Formula	Case	Theory	Theoretical band gap [eV]	lab value
cuprite cuprous oxide	+3% uniaxial strain along [111]	HSEsol	1.98	unstrained Cu2O (Pn-3m): band gap = 2.17 eV